Calculated properties

CH₃CCH* → CH₂CCH* + H* on the Mo/Si-terminated (110) surface of tetragonal MoSi₂ / RPBE//rev-vdW-DF2 / intrinsic activation energy of the surface step, from the adsorbed reactant 1.12 eV / transition-state energy relative to the gas-phase reactant -0.93 eV
CH₃C(CH₂)CH₃–H bond-breaking step CH₃CH(CH₂)CH₃* → CH₃C(CH₂)CH₃* + H* on Al-terminated D023-ZrAl₃(110) / r2SCAN+rVV10//rev-vdW-DF2 (remark: the same calculation in rev-vdW-DF2 missed its lab check) / intrinsic activation energy of the surface step, from the adsorbed reactant 0.95 eV
CF₃C(O)₂CC(CF₃)O* → CC(CF₃)O* + CF₃C(O)O* on Ir(100) / optB88-vdW//rev-vdW-DF2 (remark: the same calculation in rev-vdW-DF2 missed its lab check) / intrinsic activation energy of the surface step, from the adsorbed reactant 0.43 eV
reaction Rh(acac)(cod)* → Rh(cyclo[CH2CH2CHCHCH2CHCHCH])(acac)* + H* on Rh(211) precovered with 7.9 O per nm², 1.78 nm² cell, acac: acetylacetonate, cod: 1,5-cyclooctadiene / rev-vdW-DF2 (remark: this method missed its lab check on clean surfaces' barriers; the surface itself rearranges; the barrier may be too high, as the path starts above the reactants' lowest state) / intrinsic activation energy of the surface step, from the adsorbed reactant 1.16 eV
the reaction Ni(iPr-dad)2* → Ni(iPr-dad)* + iPr-dad* on Ni/Si-terminated NiSi(010) (axes b < a < c), iPr-dad: 1,4-diisopropyl-1,4-diazabutadiene / rev-vdW-DF2 (remark: this method missed its lab check; the surface itself rearranges; the barrier may be far too high, as the path may not begin at the reactant's lowest pose; the saddle is mainly another motion than the bond's breaking) / intrinsic activation energy of the surface step, from the adsorbed reactant 0.67 eV / transition-state energy relative to the gas-phase reactant -2.67 eV
reaction Ru(dmbd)(CO)3* → Ru(CO)3* + dmbd* on Ru(10-15) precovered with 1.2 dmbd per nm², 1.69 nm² cell, dmbd: 2,3-dimethylbutadiene / optB88-vdW//rev-vdW-DF2 (remark: the same calculation in rev-vdW-DF2 missed its lab check on clean surfaces' barriers; an adsorbed state may be short-lived) / intrinsic activation energy of the surface step, from the adsorbed reactant 0.41 eV
reaction Ru(tmm)(CO)3* → Ru(CH2C(CH)CH2)(CO)3* + H* on Al-terminated RuAl(100) precovered with 16.1 H per nm², 1.61 nm² cell, tmm: trimethylenemethane / rev-vdW-DF2 (remark: this method missed its lab check on clean surfaces' barriers) / intrinsic activation energy of the surface step, from the adsorbed reactant 1.28 eV / TS energy shift, covered minus clean surface, gas-referenced -0.69 eV
reaction Sc(CH3)Cp2* → ScCp2* + CH3* on Al/Sc-terminated Al3Sc(111) / rev-vdW-DF2 (remark: this method missed its lab check; an adsorbate's ring lies on the surface, and has nearly left its metal) / intrinsic activation energy of the surface step, from the adsorbed reactant 0.25 eV
elementary step SiFI₂* → SiI₂* + F* at the Co/Si-terminated (110) surface of CoSi₂ / r2SCAN+rVV10//rev-vdW-DF2 (remark: the same calculation in rev-vdW-DF2 missed its lab check) / intrinsic activation energy of the surface step, from the adsorbed reactant 0.88 eV
reaction Sc(cyclo[C(CH2)CHCHCHCH])(MeCp)* → Sc(MeCp)* + cyclo[C(CH2)CHCHCHCH]* on Sc/Si-terminated ScSi(010) (axes c < a < b) / RPBE//rev-vdW-DF2 (remark: DFT didn't follow the whole path) / intrinsic activation energy of the surface step, from the adsorbed reactant 1.44 eV
decomposition of adsorbed Ni(CH₃N(CH₃)CH₂CHN(CH₃)CH₃)Cl₂ to adsorbed NiCl₂ and CH₃N(CH₃)CH₂CHN(CH₃)CH₃ species on the Al/Ni-terminated (110) surface of NiAl / RPBE//rev-vdW-DF2 / intrinsic activation energy of the surface step, from the adsorbed reactant 0.09 eV
cyclo[C(CHCH₃)CHCHCHCH](ads) → cyclo[C(CHCH₂)CHCHCHCH](ads) + H(ads) over Al-terminated Ni₂Al₃ (101̄1) / optB88-vdW//rev-vdW-DF2 (remark: the same calculation in rev-vdW-DF2 missed its lab check) / intrinsic activation energy of the surface step, from the adsorbed reactant 1.23 eV / transition-state energy relative to the gas-phase reactant -1.64 eV
reaction TiCpCl3* → TiCpCl2* + Cl* on Si-terminated C54-TiSi2(111) precovered with 7.3 CH3 per nm², cell cross-section 1.36 nm^2 / optB88-vdW//rev-vdW-DF2 (remark: the same calculation in rev-vdW-DF2 missed its lab check on clean surfaces' barriers; the surface itself rearranges; the layer rearranges into a lower form than its reference; the barrier may be too high, as the path starts above the reactants' lowest state; counts from the reactant's rearranged layer; the top may be too high, as its layer is in a higher form than the reactant's; may include a further rebuilding of the surface) / intrinsic activation energy of the surface step, from the adsorbed reactant 1.21 eV
HCOOH* dissociation to CHOH* + O* on Br/Mo(321) with 6.3 Br atoms/nm², cell cross-section 1.11 nm^2 / rev-vdW-DF2 (remark: this method missed its lab check on clean surfaces' barriers) / intrinsic activation energy of the surface step, from the adsorbed reactant 0.36 eV / reverse Ea relative to isolated adsorbed products 1.60 eV / TS energy shift, covered minus clean surface, gas-referenced 0.82 eV
the reaction HfNF3* → HfF3* + N* on Hf/N-terminated HfN(100) / optB88-vdW//rev-vdW-DF2 (remark: the same calculation in rev-vdW-DF2 missed its lab check; the saddle has no imaginary mode on a rigid slab) / intrinsic activation energy of the surface step, from the adsorbed reactant 3.11 eV
reaction Al(N(CH3)2)3* → Al(N(CH3)2)2* + N(CH3)2* on Al/Cu-terminated θ-CuAl2(101) / optB88-vdW//rev-vdW-DF2 (remark: the same calculation in rev-vdW-DF2 missed its lab check) / intrinsic activation energy of the surface step, from the adsorbed reactant 0.47 eV / transition-state energy relative to the gas-phase reactant -2.03 eV
the reaction CH3CCH* → CH3CC* + H* on Si/Ti-terminated Ti5Si3(0001) / r2SCAN+rVV10//rev-vdW-DF2 (remark: the same calculation in rev-vdW-DF2 missed its lab check; run without spin, with rev-vdW-DF2's change with spin added; the program warned about an electronic state) / intrinsic activation energy of the surface step, from the adsorbed reactant 1.24 eV / transition-state energy relative to the gas-phase reactant -3.33 eV
surface decomposition of HCHO* to HCO* + H* on the Si termination of Mo₅Si₃(110) / RPBE//rev-vdW-DF2 / intrinsic activation energy of the surface step, from the adsorbed reactant 0.76 eV / transition-state energy relative to the gas-phase reactant -0.31 eV
Al(CH₃)ClI(ads) → Al(CH₃)I(ads) + Cl(ads) on Al/Cu-terminated η2-CuAl(001) in the b < c < a axis setting / RPBE//rev-vdW-DF2 / intrinsic activation energy of the surface step, from the adsorbed reactant 0.41 eV / transition-state energy relative to the gas-phase reactant -0.86 eV
surface Co(CH₂CHCH₂)(CO)₃ splitting into Co(CO)₃ and CH₂CHCH₂, all adsorbed, on Co/Si-terminated CoSi(100) precovered with 2.6 CH₂CHCH₂ per nm², cell cross-section 1.56 nm^2 / r2SCAN+rVV10//rev-vdW-DF2 (remark: the same calculation in rev-vdW-DF2 missed its lab check on clean surfaces' barriers; the slab's lower magnetic state isn't used) / intrinsic activation energy of the surface step, from the adsorbed reactant 1.32 eV / TS energy shift, covered minus clean surface, gas-referenced 0.39 eV
SiH₂F₂* → SiH₂F* + F* step on ZrSi₂(021) with Si termination and axes c < a < b / r2SCAN+rVV10//rev-vdW-DF2 (remark: the same calculation in rev-vdW-DF2 missed its lab check; DFT didn't follow the whole path) / intrinsic activation energy of the surface step, from the adsorbed reactant 0.33 eV / transition-state energy relative to the gas-phase reactant -0.04 eV
the reaction WOCl4* → WCl4* + O* on Si-terminated tetragonal WSi2(112) precovered with 14.5 Si per nm², 1.24 nm² cell / r2SCAN+rVV10//rev-vdW-DF2 (remark: the same calculation in rev-vdW-DF2 missed its lab check on clean surfaces' barriers; the surface itself rearranges; the layer rearranges into a lower form than its reference; the barrier may be too high, as the path starts above the reactants' lowest state; the saddle has no imaginary mode on a rigid slab; the search may have missed a lower arrangement of the layer; further bonds break past the saddle) / intrinsic activation energy of the surface step, from the adsorbed reactant 0.57 eV
dissociation of adsorbed CH₃Br into adsorbed CH₃ and Br on Mo/N-terminated β-Mo₂N(001) / rev-vdW-DF2 (remark: this method missed its lab check; a structure isn't fully relaxed) / intrinsic activation energy of the surface step, from the adsorbed reactant 0.32 eV / transition-state energy relative to the gas-phase reactant -0.54 eV
reaction TaCl₅* → TaCl₄* + Cl* on Si-terminated TaSi₂(101̄2) precovered with 7.9 Cl per nm², cell cross-section 1.53 nm^2 / r2SCAN+rVV10//rev-vdW-DF2 (remark: the same calculation in rev-vdW-DF2 missed its lab check on clean surfaces' barriers; the surface itself rearranges; the layer rearranges into a lower form than its reference; the layer has a lower arrangement that the search missed; the saddle has no imaginary mode on a rigid slab; counts from the reactant's rearranged layer; the top may be too high, as its layer is in a higher form than the reactant's; may include a further rebuilding of the surface) / intrinsic activation energy of the surface step, from the adsorbed reactant 1.94 eV
reaction Ta(NH3)Cp(CO)4* → TaCp(CO)4* + NH3* on N-terminated ε-TaN(10-11) / optB88-vdW//rev-vdW-DF2 (remark: the same calculation in rev-vdW-DF2 missed its lab check) / intrinsic activation energy of the surface step, from the adsorbed reactant 0.74 eV